bare α-Al2O3(0001) slab, ordered monolayer of the thiol C11H24OS (R-SH → RS* + H*, R = 11-hydroxyundecyl, H* on a surface anion) | r2SCAN+rVV10 on rev-vdW-DF2 geometries (remark: this kind of calculation missed its lab check) | grafting density giving the lowest per-molecule energy (of 2.56, 3.41 and 5.11): 3.41 molecules/nm²
pristine (111) face of Cu2O, ordered monolayer of the amine C18H39N (R-NH2 → RNH2*, R = octadecyl) | rev-vdW-DF2 (remark: this kind of calculation missed its lab check; a non-stoichiometric surface may be more stable; at one density or more, not every molecule is bonded to the surface; at one density or more, includes a rearrangement of the surface) | most favorable packing density by energy per molecule (3.23 or 4.84): 3.23 molecules/nm²
clean Cu(111), ordered monolayer of the carboxylic acid C13H26O2 (R-COOH → RCOO* + ½ H2, R = dodecyl) | r2SCAN+rVV10 on rev-vdW-DF2 geometries (remark: this kind of calculation missed its lab check) | grafting density giving the lowest per-molecule energy (of 3.64, 4.55 and 5.21): 5.21 molecules/nm²
ZrO2(-111) (monoclinic, clean surface), ordered monolayer of the phosphonic acid C8H19O3P (R-PO(OH)2 → RPO3H* + H*, R = octyl, H* on a surface anion) | optB88-vdW on rev-vdW-DF2 geometries (remark: this kind of calculation missed its lab check; at one density or more, a proton has passed between the heads, so the equation gives their average form; at one density or more, protons moved, so the layer isn't quite the equation's product) | most favorable packing density by energy per molecule (2.25 or 4.51): 2.25 molecules/nm²
clean Mo(110), ordered monolayer of the alcohol C18H38O (R-OH → RO* + ½ H2, R = octadecyl) | optB88-vdW on rev-vdW-DF2 geometries (remark: this kind of calculation missed its lab check) | grafting density giving the lowest per-molecule energy (of 3.58, 4.09 and 4.77): 3.58 molecules/nm²
bare W(110), ordered monolayer of the phosphonic acid C18H39O3P (R-PO(OH)2 → RPO3* + H2, R = octadecyl) | r2SCAN+rVV10 on rev-vdW-DF2 geometries (remark: this kind of calculation missed its lab check) | grafting density giving the lowest per-molecule energy (of 3.54, 4.04 and 4.72): 4.72 molecules/nm²
HfO2(001) (monoclinic, clean surface), ordered monolayer of the amine C10H6F17N (R-NH2 → RNH2*, R = 1H,1H,2H,2H-perfluorodecyl) | BEEF-vdW on rev-vdW-DF2 geometries (remark: this kind of calculation missed its lab check; at one density or more, includes a rearrangement of the surface) | grafting density giving the lowest per-molecule energy (of 1.9, 2.53 and 3.79): 2.53 molecules/nm²
hydroxylated α-quartz SiO2(0001) (9.7 geminal silanols/nm²), ordered monolayer of the aminosilane C10H17NSi (O-H* + R-SiMe2(NMe2) → O-SiMe2R* + HNMe2, R = phenyl) | r2SCAN+rVV10 on rev-vdW-DF2 geometries (remark: this kind of calculation missed its lab check; at one density or more, includes a rearrangement of the surface) | grafting density giving the lowest per-molecule energy (of 1.95, 2.44 and 3.25): 1.95 molecules/nm²
bare Ru(0001), ordered monolayer of the phosphonic acid C8H19O3P (R-PO(OH)2 → RPO3* + H2, R = octyl) | optB88-vdW on rev-vdW-DF2 geometries (remark: this kind of calculation missed its lab check) | grafting density giving the lowest per-molecule energy (of 3.17, 3.97 and 4.54): 3.97 molecules/nm²
WO3(001) (monoclinic, clean surface), ordered monolayer of the phosphonic acid C12H11O3P (R-PO(OH)2 → RPO3H* + H*, R = biphenyl-4-yl, H* on a surface anion) | rev-vdW-DF2 (remark: this kind of calculation missed its lab check; at one density or more, protons moved, so the layer isn't quite the equation's product) | most favorable packing density by energy per molecule (1.84 or 3.69): 3.69 molecules/nm²
pristine (100) face of TiN, ordered monolayer of the amine C6H7N (R-NH2 → RNH2*, R = phenyl) | rev-vdW-DF2 (remark: this kind of calculation missed its lab check) | grafting density giving the lowest per-molecule energy (of 3.2, 3.74 and 4.48): 3.20 molecules/nm²